Calculated properties

B4 In1 P1 Sb4 in #82
functional: PBEsol
incompressibility: 94 GPa

Al3BP3Sb in P3m1
functional: PBEsol
incompressibility: 79 GPa

Ge7 Pb1 in #121
functional: PET-OMat-S (machine-learned potential)
incompressibility: 50 GPa

MgO2 (magnesium dioxide) in #205
functional: PET-OMAD-S (machine-learned potential)
incompressibility: 131 GPa